DLPNO-CCSD(T)/CBS//B3LYP-D4 plus ωB97M-V/SMD solvation predicts that Si-Si bond cleavage in SiH(SiH3)2-SiH3 (a cluster model of silicon) by OH⁻ in aqueous solution (1 further explicit water, etchant at 1 mol/L, associative path) (remark: this method missed its lab check; the change with temperature is unreliable; with so few waters the barrier may be far off) has a log10 k (Eyring, per bond, k in s⁻¹, 80 °C, 1 M etchant) of 5.7.
PBE0-D3(BJ)/SMD//B3LYP-D4 gives the aqueous cleavage of the Si-Si bond of SiH3-SiH3 (a cluster model of silicon) by HF (4 further explicit waters, etchant at 1 mol/L, associative path) (remark: this method missed its lab check; the change with temperature is unreliable; a structure keeps a stray imaginary mode) a log10 k (Eyring, per bond, k in s⁻¹, 80 °C, 1 M etchant) of -3.7.
ωB97M-V/C-PCM//B3LYP-D4 gives water attack that cleaves the Hf–N bond of the oxidized hafnium nitride surface model HfF3-NH2 in an aqueous medium (pure-water hydrolysis, 3 explicit water molecules added) (remark: this method missed its lab check; the change with temperature is unreliable; the metal has fewer neighbors than in many solids, so may react far more easily than its film; the metal may hold too few waters; ωB97M-V's barriers on metals are below measured ones) a common logarithm of the transition-state theory (TST) rate per bond per second in pure water at 80 °C of 6.4 and a common logarithm of the transition-state theory (TST) rate per bond per second in pure water at 160 °C of 7.5.
ωB97M-V/C-PCM//B3LYP-D4 gives H3PO4 attack on an In(OH)2(H2O)-OIn(OH)2(H2O) cluster representing In2O3 with In–O bond rupture in aqueous medium (3 extra explicit H2O, [etchant] = 1 M, incoming ligand coordinates to the metal first) (remark: this method missed its lab check; the change with temperature is unreliable; the metal has fewer neighbors than in many solids, so may react far more easily than its film; the metal may hold too few waters; ωB97M-V's barriers on metals are below measured ones; forms with a further bridge, which can be much lower, were left out) a log10 k (Eyring, per bond, k in s⁻¹, 80 °C, 1 M etchant) of 6.8 and a log10 k (Eyring, per bond, k in s⁻¹, 160 °C, 1 M etchant) of 8.0.
PBE0-D3(BJ)/SMD//B3LYP-D4 predicts that water attack that cleaves the Ti–N bond of the oxidized titanium nitride surface model TiF3-NH2 in an aqueous medium (pure-water hydrolysis, 3 explicit water molecules added) (remark: this method missed its lab check; the change with temperature is unreliable; the metal has fewer neighbors than in many solids, so may react far more easily than its film; the metal may hold too few waters; ωB97M-V's barriers on metals are below measured ones) has a common logarithm of the transition-state theory (TST) rate per bond per second in pure water at 80 °C of 6.0 and a common logarithm of the transition-state theory (TST) rate per bond per second in pure water at 160 °C of 7.1.
PBE0-D3(BJ)/SMD//B3LYP-D4 predicts that aqueous oxidation of an edge SiH(OH)-Si linkage in an H-terminated 10-atom Si cluster that represents the (100) surface, by H2O2 in the presence of HCl (stepwise oxidation mechanism, with 3 additional explicit waters, etchant as a preformed complex at 1 M) (remark: this method missed its lab check; the change with temperature is unreliable) has a log10 of the Eyring rate constant per bond (s⁻¹) at 80 °C and 1 M preassociated etchant of -2.8.
PBE0-D3(BJ)/SMD//B3LYP-D4 gives the aqueous reaction Si(NHSiH3)(OH)2-NHSiH3 + F⁻ + NH4⁺ (Si–N cleavage, silicon nitride cluster model) (3 more waters included explicitly, 1 mol dm⁻³ etchant with its components already associated, proceeds associatively) (remark: this method missed its lab check; the change with temperature is unreliable; ωB97M-V's Si-N barriers are far below those from measured etch rates) a log10 of the Eyring rate constant per bond (s⁻¹) at 80 °C and 1 M preassociated etchant of 4.1.
LC-ωPBE-D3(BJ)/SMD//B3LYP-D4 predicts that Si–C bond breaking by HF2⁻ ions in aqueous solution for Si(OH)3–C2H5, a cluster model of an unexposed or plasma-treated low-k dielectric film (explicit solvation by 3 further H2O, 1 mol dm⁻³ etchant, by an associative mechanism) (remark: this method missed its lab check; the change with temperature is unreliable) has a log10 k (Eyring, per bond, k in s⁻¹, 80 °C, 1 M etchant) of -13.1.
PBE0-D3(BJ)/SMD//B3LYP-D4 predicts that H3PO4 attack on a MoO2(OH)-OMoO2OH cluster representing MoO3 with Mo–O bond rupture in aqueous medium (4 extra explicit H2O, [etchant] = 1 M, incoming ligand coordinates to the metal first) (remark: this method missed its lab check; the change with temperature is unreliable; the metal has fewer neighbors than in many solids, so may react far more easily than its film; the metal may hold too few waters; ωB97M-V's barriers on metals are below measured ones; forms with a further bridge, which can be much lower, were left out) has a log10 k (Eyring, per bond, k in s⁻¹, 80 °C, 1 M etchant) of 7.1 and a log10 k (Eyring, per bond, k in s⁻¹, 160 °C, 1 M etchant) of 6.9.
ωB97M-V/C-PCM//B3LYP-D4 predicts that H3O⁺-assisted cleavage of the In–N bond by HF in water for the InF2(H2O)-NHIn(OH)2(H2O) cluster model of InN (reactants plus 3 explicit H2O, preformed etchant complex conc. 1 M, incoming group attaches to the metal first) (remark: this method missed its lab check; the change with temperature is unreliable; the metal has fewer neighbors than in many solids, so may react far more easily than its film; the metal may hold too few waters; ωB97M-V's barriers on metals are below measured ones; forms with a further bridge, which can be much lower, were left out) has a log10 of the Eyring rate constant per bond (s⁻¹) at 80 °C and 1 M preassociated etchant of -0.4.
DLPNO-CCSD(T)/CBS//B3LYP-D4 plus ωB97M-V/SMD solvation predicts that HF attack on a GeH2(SiH3)-OH cluster representing SiGe with Ge–O bond rupture in aqueous medium (explicit solvation by 3 further H2O, 1 mol dm⁻³ etchant, by an associative mechanism) (remark: this method missed its lab check; the change with temperature is unreliable) has a log10 k (Eyring, per bond, k in s⁻¹, 80 °C, 1 M etchant) of -0.7.
r2SCAN-D4/SMD//B3LYP-D4 predicts that the aqueous cleavage of the Sc-O bond of Sc(OH)F(H2O)-OSc(OH)2(H2O) (a cluster model of Sc2O3) by OH⁻ (3 further explicit waters, etchant at 1 mol/L, hydrolysis) (remark: this method missed its lab check; the change with temperature is unreliable; the metal has fewer neighbors than in many solids, so may react far more easily than its film; the metal may hold too few waters; ωB97M-V's barriers on metals are below measured ones; forms with a further bridge, which can be much lower, were left out) has a log10 k (Eyring, per bond, k in s⁻¹, 80 °C, 1 M etchant) of 8.2.